Calculations on rhombohedral BaCsF<sub>3</sub> [R3c] with r²SCAN+rVV10 yield an energy of formation of -3.63 eV/atom.

When N2H8S5 (phase not stated) is measured, the formation enthalpy is -69.4 kcal/mol (298 K). Calculations on monoclinic N<sub>2</sub>H<sub>8</sub>S<sub>5</sub> [P2<sub>1</sub>/c] with r²SCAN+rVV10 yield an energy of formation of -0.30 eV/atom.

Calculations on tetragonal Pt<sub>9</sub>Mn<sub>2</sub>Ta [P4/mmm] with DFT-r2SCAN yield an energy of formation of -0.56 eV/atom.

With DFT-r2SCAN, we obtain for trigonal GaCrTi<sub>3</sub>Ge<sub>3</sub> [P-31m] an energy of formation of -0.32 eV/atom.

Measurements on NiSb2 (Pnnm) find a formation enthalpy of -74.1 kJ/mol (ε). With DFT-r2SCAN, we obtain for nisbite (nickel diantimonide) an energy of formation of -0.19 eV/atom.

With r²SCAN+rVV10, we obtain for Pb2SeS [R-3m] an energy of formation of -0.67 eV/atom.

Calculations on rhombohedral La<sub>3</sub>Ca<sub>5</sub>S<sub>8</sub> [R-3m] with DFT-r2SCAN yield an energy of formation of -2.40 eV/atom.

With DFT-r2SCAN, we obtain for tetragonal Al<sub>4</sub>Fe<sub>8</sub>Y [I4/mmm] an energy of formation of -0.18 eV/atom.

With DFT-r2SCAN, we obtain for orthorhombic SnTiSb [Fddd] an energy of formation of -0.33 eV/atom.

With DFT-r2SCAN, we obtain for HgBeS2 [I-42d] an energy of formation of -0.69 eV/atom.

Calculations on trigonal Ag<sub>2</sub>PtMg<sub>3</sub> [P-3m1] with DFT-r2SCAN yield an energy of formation of -0.45 eV/atom.

Calculations on orthorhombic Al<sub>8</sub>Ag<sub>3</sub>Ca<sub>3</sub> [Immm] with DFT-r2SCAN yield an energy of formation of -0.29 eV/atom.

Calculations on monoclinic V<sub>2</sub>Ca<sub>3</sub>Si<sub>4</sub>O<sub>14</sub> [C2/c] with r²SCAN+U yield an energy of formation of -3.13 eV/atom.

With DFT-r2SCAN, we obtain for orthorhombic Mn<sub>2</sub>Sr<sub>2</sub>O<sub>5</sub> [Pbam] an energy of formation of -2.64 eV/atom.

With DFT-r2SCAN, we obtain for monoclinic BeSr<sub>2</sub>N<sub>2</sub> [C2/m] an energy of formation of -0.88 eV/atom.

Calculations on tetragonal dysprosium niobate [I4<sub>1</sub>/a] with DFT-r2SCAN yield an energy of formation of -3.48 eV/atom.

Calculations on tetragonal zinc antimonate [P4<sub>2</sub>/mnm] with DFT-r2SCAN yield an energy of formation of -1.60 eV/atom.

Calculations on Ge2Sb2Se5 [P-3m1] with rev-vdW-DF2 yield an energy of formation of -0.25 eV/atom.

Calculations on monoclinic AlCd<sub>2</sub>CuSe<sub>4</sub> [Cm] with DFT-r2SCAN yield an energy of formation of -0.70 eV/atom.

Calculations on orthorhombic ReTaSi [Ima2] with DFT-r2SCAN yield an energy of formation of -0.55 eV/atom.

With DFT-r2SCAN, we obtain for tetragonal NiCaSi<sub>3</sub> [I4mm] an energy of formation of -0.49 eV/atom.

With DFT-r2SCAN, we obtain for B2 MgSc [Pm-3m] an energy of formation of -0.04 eV/atom.

With DFT-r2SCAN, we obtain for rhombohedral WIn<sub>6</sub>O<sub>12</sub> [R-3] (spin polarisation off) an energy of formation of -1.94 eV/atom.

Calculations on rhombohedral Cu<sub>3</sub>Ni<sub>6</sub>Co<sub>2</sub> [R-3m] with DFT-r2SCAN yield an energy of formation of 0.02 eV/atom.

With DFT-r2SCAN, we obtain for tetragonal Sr<sub>2</sub>H<sub>2</sub>ICl [P4mm] an energy of formation of -1.58 eV/atom.

Calculations on rhombohedral Ni<sub>12</sub>CaB<sub>6</sub> [R-3m] with DFT-r2SCAN yield an energy of formation of -0.36 eV/atom.

In experiments on Ta2O5 (phase not stated), the formation enthalpy is -488.8 kcal/mol (298 K, combustion calorimetry). With DFT-r2SCAN, we obtain for orthorhombic tantala [Pnma] an energy of formation of -3.02 eV/atom.

Calculations on cubic AlBe<sub>4</sub>Pt [F-43m] with MS2 yield an energy of formation of -0.45 eV/atom.

With DFT-r2SCAN, we obtain for monoclinic V<sub>8</sub>Mg<sub>2</sub>O<sub>15</sub> [C2/c] an energy of formation of -2.71 eV/atom.

With DFT-r2SCAN, we obtain for L21 FeNi<sub>2</sub>Si an energy of formation of -0.31 eV/atom.

Calculations on Ca2BiF [P21/c] with r²SCAN+rVV10 yield an energy of formation of -2.28 eV/atom.

With DFT-r2SCAN, we obtain for rhombohedral SnCu<sub>4</sub>P<sub>10</sub> [R3m] an energy of formation of -0.18 eV/atom.